Boltzmann equation in PET-MAD, on a structure that the potential relaxed and DFT didn't gives orthorhombic CuGeAsTe (Pca2_1) (temperature: 300) a mean relative phonon linewidth at 300 K (BTE, machine-learning potential) of 1.15 %, a ratio of coherences' conductivity κC to total lattice thermal conductivity at 300 K (Boltzmann equation, machine-learned force field) of 1.65 %, a relative contribution of four-phonon processes to the scattering of heat-carrying modes at 300 K, from the Boltzmann transport equation with a machine-learned potential of 11.3 % and a MLIP-BTE mean free path Λ50 at 50% thermal conductivity accumulation at 300 K of 77.3 nm.

Boltzmann equation in PET-MAD, on a structure that the potential relaxed and DFT didn't gives monoclinic Cd2SO4F2 (C2/c) (temperature: 300) a mean relative phonon linewidth at 300 K (BTE, machine-learning potential) of 15.40 %.

Boltzmann equation in PET-MAD, on a structure that the potential relaxed and DFT didn't gives rhombohedral Bi10Te3 (R-3m) (temperature: 300) a mean relative phonon linewidth at 300 K (BTE, machine-learning potential) of 2.14 %, a ratio of coherences' conductivity κC to total lattice thermal conductivity at 300 K (Boltzmann equation, machine-learned force field) of 10.60 %, a relative contribution of four-phonon processes to the scattering of heat-carrying modes at 300 K, from the Boltzmann transport equation with a machine-learned potential of 28.5 % and a MLIP-BTE mean free path Λ50 at 50% thermal conductivity accumulation at 300 K of 12.5 nm.

Boltzmann equation in PET-OMat, on a structure that the potential relaxed and DFT didn't predicts that monoclinic Y5Pt2O12 (C2/m) (temperature: 300) has a mean relative phonon linewidth at 300 K (BTE, machine-learning potential) of 1.91 %, a ratio of coherences' conductivity κC to total lattice thermal conductivity at 300 K (Boltzmann equation, machine-learned force field) of 5.44 %, a relative contribution of four-phonon processes to the scattering of heat-carrying modes at 300 K, from the Boltzmann transport equation with a machine-learned potential of 3.2 % and a MLIP-BTE mean free path Λ50 at 50% thermal conductivity accumulation at 300 K of 49.1 nm.

Boltzmann equation in PET-MAD, on a structure that the potential relaxed and DFT didn't predicts that trigonal Ge2Te3 (P-31m) (temperature: 300) has a mean relative phonon linewidth at 300 K (BTE, machine-learning potential) of 2.30 %, a ratio of coherences' conductivity κC to total lattice thermal conductivity at 300 K (Boltzmann equation, machine-learned force field) of 4.00 %, a relative contribution of four-phonon processes to the scattering of heat-carrying modes at 300 K, from the Boltzmann transport equation with a machine-learned potential of 5.0 % and a MLIP-BTE mean free path Λ50 at 50% thermal conductivity accumulation at 300 K of 43.3 nm.

Boltzmann equation in PET-OMat, on a structure that the potential relaxed and DFT didn't predicts that monoclinic Y6Pt2C (P2_1/c) (temperature: 300) has a mean relative phonon linewidth at 300 K (BTE, machine-learning potential) of 3.00 %, a ratio of coherences' conductivity κC to total lattice thermal conductivity at 300 K (Boltzmann equation, machine-learned force field) of 16.05 %, a relative contribution of four-phonon processes to the scattering of heat-carrying modes at 300 K, from the Boltzmann transport equation with a machine-learned potential of 17.5 % and a MLIP-BTE mean free path Λ50 at 50% thermal conductivity accumulation at 300 K of 19.0 nm.

Boltzmann equation in PET-OMat, on a structure that the potential relaxed and DFT didn't gives triclinic Cu11V6O26 (P-1) (temperature: 300) a mean relative phonon linewidth at 300 K (BTE, machine-learning potential) of 4.81 %, a ratio of coherences' conductivity κC to total lattice thermal conductivity at 300 K (Boltzmann equation, machine-learned force field) of 39.73 %, a relative contribution of four-phonon processes to the scattering of heat-carrying modes at 300 K, from the Boltzmann transport equation with a machine-learned potential of 19.5 % and a MLIP-BTE mean free path Λ50 at 50% thermal conductivity accumulation at 300 K of 13.7 nm.

Boltzmann equation in PET-MAD, on a structure that the potential relaxed and DFT didn't gives monoclinic Ag2TeS3 (Cc) (temperature: 300) a mean relative phonon linewidth at 300 K (BTE, machine-learning potential) of 13.42 %.

Boltzmann equation in PET-MAD, on a structure that the potential relaxed and DFT didn't gives CdIn4Sb4S (R3m) (temperature: 300) a mean relative phonon linewidth at 300 K (BTE, machine-learning potential) of 3.05 %, a ratio of coherences' conductivity κC to total lattice thermal conductivity at 300 K (Boltzmann equation, machine-learned force field) of 3.18 %, a relative contribution of four-phonon processes to the scattering of heat-carrying modes at 300 K, from the Boltzmann transport equation with a machine-learned potential of 24.2 % and a MLIP-BTE mean free path Λ50 at 50% thermal conductivity accumulation at 300 K of 120.7 nm.

Boltzmann equation in PET-OMat, on a structure that the potential relaxed and DFT didn't gives Y2GaTe (Cmcm) (temperature: 300) a mean relative phonon linewidth at 300 K (BTE, machine-learning potential) of 0.79 %, a ratio of coherences' conductivity κC to total lattice thermal conductivity at 300 K (Boltzmann equation, machine-learned force field) of 2.32 %, a relative contribution of four-phonon processes to the scattering of heat-carrying modes at 300 K, from the Boltzmann transport equation with a machine-learned potential of 13.4 % and a MLIP-BTE mean free path Λ50 at 50% thermal conductivity accumulation at 300 K of 21.1 nm.

Boltzmann equation in PET-OMat, on a structure that the potential relaxed and DFT didn't predicts that tetragonal CuCrTeO6 (P4_2nm) (temperature: 300) has a mean relative phonon linewidth at 300 K (BTE, machine-learning potential) of 1.06 %, a ratio of coherences' conductivity κC to total lattice thermal conductivity at 300 K (Boltzmann equation, machine-learned force field) of 1.54 %, a relative contribution of four-phonon processes to the scattering of heat-carrying modes at 300 K, from the Boltzmann transport equation with a machine-learned potential of 5.7 % and a MLIP-BTE mean free path Λ50 at 50% thermal conductivity accumulation at 300 K of 53.8 nm.

Boltzmann equation in PET-OMat, on a structure that the potential relaxed and DFT didn't predicts that monoclinic CaV3O8 (P2_1/m) (temperature: 300, grain: 50) has a mean relative phonon linewidth at 300 K (BTE, machine-learning potential) of 4.09 %, a ratio of coherences' conductivity κC to total lattice thermal conductivity at 300 K (Boltzmann equation, machine-learned force field) of 21.87 %, a relative contribution of four-phonon processes to the scattering of heat-carrying modes at 300 K, from the Boltzmann transport equation with a machine-learned potential of 10.9 % and a MLIP-BTE mean free path Λ50 at 50% thermal conductivity accumulation at 300 K of 5.8 nm.